First-principles data

Within r2SCAN, tetragonal CaRh<sub>2</sub>Sn<sub>7</sub> [I4/mmm, no. 139] is found to have a DOS near E<sub>F</sub> (about ±0.2 eV) of 0.400 states/eV per atom.
Within HSE06, SbSeO [I4/mmm] (on the lattice of SbSO) is found to have a DOS near E<sub>F</sub> (about ±0.2 eV) of 0.056 states/eV per atom.
cubic GaIrRuZn [F-43m, no. 216] (-1% biaxial strain in the (110) plane) was studied in r2SCAN, where its DOS near E<sub>F</sub> (about ±0.2 eV) equals 0.869 states/eV per atom, its Fermi velocity averaged over the Fermi surface equals 4.631 10⁵ m/s, its elastic strain energy equals 3.651 meV per atom and its mean in-plane stress σ<sub>∥</sub> (positive = tensile) equals -4.272 GPa.
rhombohedral Cl<sub>6</sub>NaRh [R-3, no. 148] was studied in r2SCAN (remark: doubtful: the cells may be in different spin or electronic states, so their differences needn't come from the stated change), where its DOS near E<sub>F</sub> (about ±0.2 eV) equals 0.959 states/eV per atom.
tetragonal Fe<sub>5</sub>Ni<sub>2</sub>PdPt<sub>2</sub> [P4/mmm, no. 123] (+2.4% biaxial strain in the (100) plane) was studied in r2SCAN, where its DOS near E<sub>F</sub> (about ±0.2 eV) equals 0.643 states/eV per atom, its spin polarization around the Fermi energy equals -55.77 % and its max. atomic spin moment m<sub>s</sub> equals 3.148 μ_B.
tetragonal Ag<sub>5</sub>Ni<sub>4</sub> [I4/mmm, no. 139] was studied in PBEsol, where its DOS near E<sub>F</sub> (about ±0.2 eV) equals 0.924 states/eV per atom, its spin polarization around the Fermi energy equals -44.88 % and its max. atomic spin moment m<sub>s</sub> equals 0.494 μ_B.
Within r2SCAN+rVV10, AsSb2Te4 [R-3m] is found to have a DOS near E<sub>F</sub> (about ±0.2 eV) of 0.504 states/eV per atom, a c<sub>11</sub> of 44.47 GPa, a c<sub>12</sub> of 54.33 GPa, a c<sub>13</sub> of 23.38 GPa, a c<sub>33</sub> of 35.65 GPa and a c<sub>44</sub> of 3.63 GPa.
tetragonal AuGa<sub>6</sub>La [P4/mmm, no. 123] (+3% biaxial strain in the (001) plane) was studied in vdW-DF3-opt2, where its DOS near E<sub>F</sub> (about ±0.2 eV) equals 0.304 states/eV per atom.
monoclinic Co<sub>4</sub>Pd<sub>3</sub> [C2/m, no. 12] (no spin) was studied in PBEsol, where its DOS near E<sub>F</sub> (about ±0.2 eV) equals 2.696 states/eV per atom.
monoclinic Ge<sub>4</sub>In<sub>2</sub>La<sub>3</sub> [C2/m, no. 12] was studied in r2SCAN, where its DOS near E<sub>F</sub> (about ±0.2 eV) equals 0.431 states/eV per atom.
Within TM, rhombohedral AsIn<sub>5</sub>Sb<sub>4</sub> [R-3m, no. 166] is found to have a DOS near E<sub>F</sub> (about ±0.2 eV) of 0.630 states/eV per atom.
NbW2Se2Te4 [P3m1] was studied in LDA, where its DOS near E<sub>F</sub> (about ±0.2 eV) equals 0.486 states/eV per atom.